Simulation summary

C12H10Cl2HgN2O4 [P-1, #2], under 2 GPa | HSE06+D3 | computed energy gap: 3.20 eV
Au-Pd compound AuPd3 [Cmmm, #65], under 4.5 GPa | OFR2 | computed energy gap: 0.00 eV
GeHf3SiTa [Aem2, #39] | HSE06 | computed energy gap: 0.00 eV
tungsten boride WB4 [Immm, #71], [100]–[010] shear strain: +1.12% | HISS+SOC | computed energy gap: 0.00 eV
Co-Pd compound Co4Pd [R-3m, #166] | r2SCAN | computed energy gap: 0.00 eV
Ge2H6O2S [Cmcm, #63], uniaxially strained by -2.25% along [010], zero transverse strain | HSE06+D3 | computed energy gap: 4.21 eV
SSeV [P6_3mc, #186] | HSE06 (remark: not the ground state; doubtful) | computed energy gap: 0.00 eV
C2NSi3W6 [P2, #3], biaxially strained by +1% in the (001) plane, cell otherwise fixed | r2SCAN | computed energy gap: 0.00 eV
Ba5N2SeS [Cm] | HSE06 | computed energy gap: 1.49 eV
CMo2N3Nb2 [P3m1, #156], -1.2% [0001] uniaxial strain | BLYP | computed energy gap: 0.00 eV
CdMg3SeTe4Zn [Cm, #8] | PBEsol | computed energy gap: 1.23 eV
barium gold nitride Ba2AuN [R3m, #160] | MS-B86bl | computed energy gap: 0.95 eV
magnesium platinum boride Mg2Pt4B [Cmmm, #65], biaxially strained by -2% in the (001) plane | HSE06 | computed energy gap: 0.00 eV
Ti-Ru-Co-Al compound TiRuCoAl [Pmmm, #47] | r2SCAN | computed energy gap: 0.00 eV
manganese vanadium boride MnVB6 [Cm, #8] | HSE06 | computed energy gap: 0.00 eV
CCuNTe [P6_3mc, #186] | HSE06 | computed energy gap: 2.42 eV